First-principles data

ZnCu₅Ge (C2/c, monoclinic) by r²SCAN -> unscreened plasma energy of free electrons 6.44 eV, least unscreened plasma energy over polarisations 6.04 eV, lowest plasmon 14.82 eV, plasmonic quality −ε1/ε2 at 633 nm 0.84, sunlight absorbed by an opaque piece 28 %, daylight through a 10 nm film 31 %
NiRbCsCl₄ (P2₁/m, monoclinic) by r²SCAN+U+rVV10 -> mean Bader charge (Cs) 0.88 e, mean Bader charge (Rb) 0.86 e, mean Bader charge (Ni) 1.11 e, mean Bader charge (Cl) -0.71 e
GdAgRb₂Cl₆ (Fm3̄m, cubic) by r²SCAN+rVV10 -> band centre from the valence band top (filled shells, Gd 4f) -3.96 eV, electrons per atom (filled shells, Cl 3p) 5.6, band centre from the valence band top (filled shells, Cl 3p) -2.50 eV
In₂La₆CO (Fm3̄m, cubic) by r²SCAN -> computed band gap 0.0 eV
GaNb₃CN (P3̄m1, trigonal) by r²SCAN -> electrons per atom (filled shells, Nb 4d) 3.8, band centre from the Fermi level (filled shells, Nb 4d) -3.61 eV, electrons per atom (filled shells, Ga 4s) 1.1, band centre from the Fermi level (filled shells, Ga 4s) -6.65 eV, electrons per atom (filled shells, Ga 4p) 2.1, band centre from the Fermi level (filled shells, Ga 4p) -3.22 eV
BiAgSrTe₃ (P2₁/m, monoclinic) by r²SCAN+rVV10 -> bulk over shear modulus 2.03, longitudinal sound speed 3.01 km/s, transverse sound speed 1.64 km/s, mean sound speed 1.83 km/s, Debye temperature 171 K, minimum lattice thermal conductivity 0.34 W/(m K)
AgTmSe₂ (P2₁2₁2₁, orthorhombic) by r²SCAN -> mean Bader basin volume (Ag) 21.4 Å³, mean Bader basin volume (Tm) 15.1 Å³, mean Bader basin volume (Se) 30.0 Å³
Nb₂TaTi₂B₆ (Cmmm, orthorhombic) by r²SCAN -> electrons per atom (filled shells, B 2p) 2.5, band centre from the Fermi level (filled shells, B 2p) -4.54 eV
NaSb2F7·H2O (P21/c) by r²SCAN -> volume 13 Å³ per atom
Sr2PtGa2 (C2/m) by r²SCAN -> mean Bader basin volume (Sr) 21.1 Å³, mean Bader basin volume (Pt) 32.9 Å³, mean Bader basin volume (Ga) 29.5 Å³
Sc3S4 (C2/m) by r²SCAN -> unscreened plasma energy of free electrons 2.14 eV, least unscreened plasma energy over polarisations 0.94 eV, lowest plasmon 18.95 eV, sunlight absorbed by an opaque piece 75 %, daylight through a 10 nm film 85 %, width of hyperbolic range 0.17 eV
TiCu₃FrS₄ (P2₁/m, monoclinic) by r²SCAN -> electrons per atom (filled shells, Cu 3d) 9.7, band centre from the valence band top (filled shells, Cu 3d) -2.18 eV, electrons per atom (filled shells, Ti 3d) 2.8, band centre from the valence band top (filled shells, Ti 3d) -2.77 eV, electrons per atom (filled shells, S 3p) 4.9, band centre from the valence band top (filled shells, S 3p) -3.44 eV
Pd₄Y₃Ca (P4/mmm, tetragonal) by r²SCAN -> nearest neighbours (Y–Pd) 2.99 Å, nearest neighbours (Ca–Pd) 3.07 Å
HfPbBr₆ (C2/m, monoclinic) by r²SCAN+rVV10 -> nearest neighbours (Hf–Br) 2.59 Å, nearest neighbours (Pb–Br) 3.00 Å
TiKPSe₅ (C2/m, monoclinic) by r²SCAN+rVV10 -> mean electron mass 1.70 electron masses
Cs₂PbC₂O₆ (R3̄m, rhombohedral) by r²SCAN -> electrons per atom (filled shells, Cs 5p) 5.9, band centre from the valence band top (filled shells, Cs 5p) -6.85 eV, electrons per atom (filled shells, Pb 6s) 1.9, band centre from the valence band top (filled shells, Pb 6s) -5.53 eV, electrons per atom (filled shells, Pb 6p) 0.8, band centre from the valence band top (filled shells, Pb 6p) -5.01 eV
Ba2Rh5Si4 (Fmmm) by r²SCAN -> nearest neighbours (Rh–Si) 2.38 Å, nearest neighbours (Ba–Rh) 3.40 Å
Cu₂AsO₄ (I4₁/amd, tetragonal) by r²SCAN+U -> absorption of a small sphere in water (400 to 700 nm) 3.5 μm²/μm³, absorption of a small sphere in water (700 to 1350 nm) 10 μm²/μm³
Al₃Sr (Pmmn, orthorhombic) by r²SCAN -> mean Bader basin volume (Sr) 20.8 Å³, mean Bader basin volume (Al) 24.2 Å³
CsRb2CeI8 (P2/m) by r²SCAN+rVV10 -> energy of formation -1.4 eV per atom
Ag3Mg2USe6 (C2/m) by r²SCAN -> volume 22 Å³ per atom
Sc₆ZnS₅ (C2/m, monoclinic) by r²SCAN -> nearest neighbours (Sc–S) 2.61 Å, nearest neighbours (Zn–Sc) 2.62 Å
KLaCdO3 (P21/m) by r²SCAN -> field gradient Vzz (K) 1.83 ×10²¹ V/m², field gradient's asymmetry (K) 0.98, quadrupole coupling size (K) 2.66 MHz, highest NQR line (K) 1.53 MHz, field gradient Vzz (La) 13.8 ×10²¹ V/m², field gradient's asymmetry (La) 0.06
InAu₄Ag (Cmmm, orthorhombic) by r²SCAN -> unscreened plasma energy of free electrons 8.23 eV, least unscreened plasma energy over polarisations 8.09 eV, plasmonic quality −ε1/ε2 at 633 nm 2.1, sunlight absorbed by an opaque piece 19 %, daylight through a 10 nm film 41 %, width of hyperbolic range 0.00 eV